## TiNi2Ga (No. 123), under biaxial strain of +0.8% in the (001) plane
r²SCAN results
lattice constant a: 3.046 Å
unit-cell parameter c: 5.530 Å
mass density: 7.605 g/cc
mean distance to the closest neighbouring atom: 2.553 Å
distance from nickel to the closest atom in its first coordination shell: 2.546 Å
longest Ni bond length in the first coordination shell: 3.046 Å

## Pb2CaB6O12 (R-3)
mBJ results
directional harmonic mean hole mass ⟨1/mh*⟩⁻¹: 1.984 m₀
optical transition energy (median): 10.73 eV

## Cs2NaZnF6 (Fm-3m), -1% biaxial strain in the (111) plane
r²SCAN results
energy relative to the unstrained structure: 0.840 meV/atom
average in-plane stress (σxx + σyy)/2 (tensile > 0): -0.852 GPa

## KInS2 (Pna21)
PET-OMat-S (machine-learned potential) results
G_VRH: 11.74 GPa
VRH Young's modulus: 29.78 GPa
Poisson's ratio νH in the Hill approximation: 0.269
longitudinal wave speed cL in a polycrystal: 3.497 km s⁻¹
transverse wave speed cT in a polycrystalline solid: 1.967 km s⁻¹
Debye temperature ΘD from the average sound velocity: 210.1 K